Computed values

* KCdGeAs₂ (space group No. 2): r2SCAN+rVV10 calculated energy band gap 1.03 eV
* NiZn3 (space group I4/mmm): r2SCAN calculated energy band gap 0.00 eV
* BaBO₂(OH) (space group No. 14): HSE06 calculated energy band gap 5.77 eV
* AgHg(BF₄)F₂ (space group No. 1): HSE06 calculated energy band gap 3.86 eV